Computed values

Q: What does vdW-DF2 give for AlCl3 adsorbate on TiN(111) with a mixed O/O-H termination (2:1) that completely fills the next-layer N sites (non-dissociative adsorption, θ = 1.08 nm⁻²) (remark: an idealized termination)?
A: The shortest adsorbate–surface Al–O distance is 1.85 angstrom.

Q: What does HSE06-D3(BJ) on r2SCAN+rVV10 geometries give for one H2O molecule on free-standing monolayer h-BN with a triangular nine-atom hole (six B and three N) whose 9 rim atoms each carry one H (at the top of the permeation barrier) (remark: the top lies outside the opening, and another way may avoid it)?
A: The computed E_g at Γ (96-atom periodic sheet) is 4.98 eV.

Task: estimate the rev-vdW-DF2 with spin-orbit coupling result for AbA BcB-stacked Janus bilayer WSSe (Se-W-S/S-W-Se) (anion positions in capital letters, lowest atomic plane first) (remark: not checked against measurements).
Answer: VB1–VB2 splitting at K 78 meV and electrostatic potential offset Δφ of the upper layer relative to the lower (averaged over atomic positions) -71.7 mV

Q: What does RPBE on rescaled PBEsol geometries give for the open ledge with line direction [1-100] on the (0001)-oriented surface of Ru (P63/mmc) (non-reconstructed (1 1 -2 11) vicinal with single-height steps separating terraces of width 7.4 Å, per-step average over the alternating pair) (remark: such dipoles came out smaller than the few measured ones)?
A: The step dipole moment per repeat unit (positive when it reduces the work function) is 0.381 D.

Q: What does ωB97X-D3(BJ) give for the gas-phase protolysis transition state [MoCl5···(CH3)3CNH2]‡ leading to Mo((CH3)3CNH)Cl4 + HCl (S = 1/2 pathway)?
A: The r_Mo–Cl (breaking bond) is 2.80 angstrom, the MBO of the breaking Mo–Cl bond is 0.47, the r_H–N (breaking bond) is 1.53 angstrom, the MBO of the breaking H–N bond is 0.16, the forming Mo–N bond length is 1.99 angstrom and the Mayer bond order (MBO) of the Mo–N bond being formed is 0.90.

Q: What does HSE06 on r2SCAN geometries give for an O atom (bonded to 1 In, 1 Ga and 2 Zn; 2.88 Å from the defect) at an O vacancy (charge +2; the missing O was bonded to 1 In, 1 Ga and 1 Zn; nearest metals In at 2.5 Å, Zn at 2.7 Å, Ga at 2.8 Å, Zn at 3.0 Å and In at 3.1 Å) in a-InGaZnO4 at a low density of 5.24 g/cm³ (remark: such values missed their lab check; a learned potential made the glass)?
A: The ¹⁷O quadrupolar coupling constant C_Q is -3.88 MHz.

Q: What does DFT (r2SCAN) give for Sb-doped 4H-SiC (P6₃mc, 3.0×10²¹ cm⁻³, 6.25% of C sites substituted) (ordered neutral h-site dopants, 4 Si neighbors, undoped-host lattice (r2SCAN), site sym. 3m, w/o SOC) (remark: not checked against measurements; another form is close in energy, and other methods may prefer it)?
A: The magnetic moment per impurity atom is 0.70 μ_B, the site-projected magnetic moment of Sb is 0.08 μ_B and the magnetic moment μ_NN on the neighbors of Sb is 0.11 μ_B.

Task: estimate the harmonic transition-state theory on optB88-vdW//rev-vdW-DF2 result for BH2Cl* → BH2* + Cl* on Ni(111) (remark: the same calculation in rev-vdW-DF2 missed its lab check on barriers).
Answer: log10 k_fwd (s⁻¹) at 200 °C 10.3, log10 k_fwd (s⁻¹) at 300 °C 10.8, log10 k_fwd (s⁻¹) at 400 °C 11.1, lg(k_rev/s⁻¹) at 300 °C, site-normalised, unit coverages 7.2 and log10 of the reaction probability per gas-surface collision at 300 °C 0.0

Task: estimate the optB88-vdW//rev-vdW-DF2 result for SiIOH* dissociation to OH* + SiI* on Mo3Si(110)-Si (remark: the same calculation in rev-vdW-DF2 missed its lab check).
Answer: activation energy from the adsorbed reactant 0.58 eV

Task: estimate the harmonic transition-state theory on RPBE//rev-vdW-DF2 result for the reaction CH3* → CH2* + H* on Si-terminated ZrSi2(021) (axes c < a < b).
Answer: log10 k_fwd (s⁻¹) at 200 °C 2.1, log10 k_fwd (s⁻¹) at 300 °C 4.0, log10 k_fwd (s⁻¹) at 400 °C 5.3 and lg(k_rev/s⁻¹) at 300 °C, site-normalised, unit coverages 6.6

Q: What does HSE06+D3(BJ)//r2SCAN+rVV10 give for the clean α-Al2O3(0001) surface with an adsorbed Ni_6 cluster (lowest-energy structure found, unreacted with the surface) (remark: the same calculation in r2SCAN+rVV10 missed its lab check; the flat form isn't level)?
A: The energy released per atom when isolated adatoms aggregate into the cluster (positive if exothermic) is 1.04 eV, the mean adsorption energy per atom relative to free atoms (positive = exothermic) is 2.80 eV and the fragmentation energy into adsorbed clusters of 4 and 2 atoms is 2.06 eV.

Task: estimate the binary-encounter-Bethe (BEB) theory on Hartree-Fock orbitals with an ωB97M-V threshold result for gaseous Ba(OH) (name: hydroxobarium) (remark: not checked against measurements; too low, as an outer core shell is left out).
Answer: electron-impact total ionization cross section (TICS) at 50 eV 8.24 Å², electron-impact total ionization cross section (TICS) at 70 eV 7.60 Å², electron-impact total ionization cross section (TICS) at 100 eV 6.71 Å², electron-impact total ionization cross section (TICS) at 200 eV 4.79 Å², electron-impact total ionization cross section (TICS) at 500 eV 2.65 Å² and electron-impact total ionization cross section (TICS) at 1000 eV 1.57 Å²

Task: estimate the hybrid DFT (HSE06) result for Ga on As's site near the interface of pseudomorphic Al0.25Ga0.75As on GaAs(001) (z = 4.9 Å into Al0.25Ga0.75As, with z = 0 at interface 1, site surrounded by 1 Al and 3 Ga nearest neighbours) (remark: one site in one model; this method missed its lab check).
Answer: trap energy E_T − E_V for the 0/-1 transition, with respect to the Al0.25Ga0.75As valence band 0.52 eV, E_C − E_t (0/-1, Al0.25Ga0.75As) 1.05 eV, trap energy E_T − E_V for the -1/-2 transition, with respect to the GaAs valence band 0.75 eV, E_C − E_t (-1/-2, GaAs) 0.49 eV, trap energy E_T − E_V for the -1/-2 transition, with respect to the Al0.25Ga0.75As valence band 0.89 eV and E_C − E_t (-1/-2, Al0.25Ga0.75As) 0.68 eV

Q: What does HSE06 on r2SCAN geometries give for an O atom (bonded to 2 In and 1 Ga at 1.95 to 2.21 Å) in amorphous indium gallium zinc oxide with an atomic ratio of In:Ga:Zn = 4:1:1 (quenched structure 1, no defects) (remark: such values missed their lab check; a learned potential made the glass; the sign means little, as η is near 1)?
A: The ¹⁷O quadrupolar coupling constant C_Q is -3.61 MHz.

Task: estimate the PBE0-D3(BJ)//ωB97X-D3(BJ) result for the gas-phase dissociative electron attachment e⁻ + TaF5(PMe3) → TaF4(PMe3) + F⁻ (remark: not checked against measurements).
Answer: 0 K thermochemical limit for the reaction 2.87 eV

Q: What does ωB97M-V//ωB97X-D3(BJ) give for loss of H2O from gas-phase InH(OH2)⁺ to form InH⁺ (remark: not checked against measurements)?
A: The E_diss at 0 K is 1.08 eV.

Task: estimate the optB88-vdW//r2SCAN+rVV10 result for the reaction [C2H5O]* + MoO2Cl2 → Cl* + [C2H5O]MoO2Cl* at a full inhibitor layer of ethanol (bound by EtOH → C2H5O* + ½ H2; 5.9 per nm²) on bare Mo(110) (1.54 nm² cell) (remark: not checked against measurements; from a constrained structure, not a true saddle; the top may be a constrained point on the way into the layer).
Answer: transition-state energy relative to the separated reactants -0.67 eV

Task: estimate the ωB97M-V/SMD//B3LYP-D4 result for the first transition state in the aqueous cleavage of the Si-O bond of Si(OSiH3)(OH)F-OSiH3 (a cluster model of SiO2) by OH⁻ (3 further explicit waters, etchant at 1 mol/L, associative path; at this point: Si-O forms).
Answer: Wiberg bond index of the Si–O bond to the leaving group 0.72, partial charge on the central Si from IAO population analysis 1.97 e, IAO atomic charge on the departing O atom -1.02 e and Wiberg index for the partially formed Si-O bond 0.10

Q: What does rev-vdW-DF2 on r2SCAN+rVV10 geometries give for one Kr atom in fluorosilicate glass (SiOF) with 7 atomic percent fluorine (model composition Si36F8O68) (most favorable site in one cell, center to nearest glass atom 3.19 Å before insertion, shortest contact after insertion 3.27 Å for Kr–O) (remark: not checked against measurements; the glass is a bond-switching model)?
A: The insertion energy (from the gas phase, negative when bound) is -0.25 eV.

Q: What does HSE06 on r2SCAN geometries give for an H atom (neighbours Ga at 1.55 Å (which has 3 O); nearest O at 2.71 and 2.76 Å) at an O vacancy holding one H (charge 0; as H on metal; the missing O was bonded to 3 Ga; nearest metals Ga at 1.9 Å, Ga at 1.9 Å, Ga at 2.0 Å, Ga at 3.6 Å and Zn at 3.7 Å) in amorphous Ga-Zn mixed oxide with a molar Ga-to-Zn ratio of 5:1 (remark: a learned potential made the glass; this form is never the stable one in HSE06)?
A: The s-orbital spin population in the atom's PAW sphere is 0.024 electrons.

Q: What does transition-state theory with Eckart tunneling on ωB97M-V//ωB97X-D3(BJ) give for the gas-phase reaction SiCl3(CH2CH2CH3) + Si(OH)2(OSiH3)2 → Si(OH)(OSiH3)2(OSiCl2(CH2CH2CH3)) + HCl (second reactant: a molecular model of a geminal silanol; surface modeled: silica) (remark: not checked against measurements; part of the path wasn't followed, so the barrier may be higher)?
A: The base-10 logarithm of the high-pressure-limit probability of reaction per collision at 100 °C is -15.5, the base-10 logarithm of the high-pressure-limit probability of reaction per collision at 200 °C is -13.9, the base-10 logarithm of the high-pressure-limit probability of reaction per collision at 300 °C is -12.9 and the base-10 logarithm of the high-pressure-limit probability of reaction per collision at 400 °C is -12.2.

Task: estimate the LAK on r2SCAN geometries result for an O atom (bonded to 2 In and 2 Zn; 2.63 Å from the defect) at an O vacancy holding one H (charge -1; as H on metal; the missing O was bonded to 3 In and 1 Ga; nearest metals Ga at 1.6 Å, In at 2.2 Å, In at 2.4 Å, In at 2.5 Å and Ga at 3.4 Å) in amorphous indium gallium zinc oxide with an atomic ratio of In:Ga:Zn = 2:1:2 (remark: such values missed their lab check; a learned potential made the glass; it may ionize in a larger cell; metals trap two of the electrons, and in HSE06 such forms are almost never as stable as charge +1; includes a lasting rearrangement of the glass).
Answer: ¹⁷O quadrupolar coupling constant C_Q -1.66 MHz

Task: estimate the ωB97X-D3(BJ) result for gaseous GeHBr3⁺ (doublet, cation of: tribromogermane).
Answer: ZPVE 0.298 eV, lowest harmonic frequency 82 1/cm and highest harmonic frequency ω_max 2281 1/cm

Task: estimate the r2SCAN with HSE06 band edges result for Ru_{In} in bixbyite In2O3 (8a site, CN = 6 (O), d_avg = 2.18 Å) (remark: a further charge may be stable).
Answer: highest stable charge q 2 e and q_min (lowest stable charge state) 0.00 e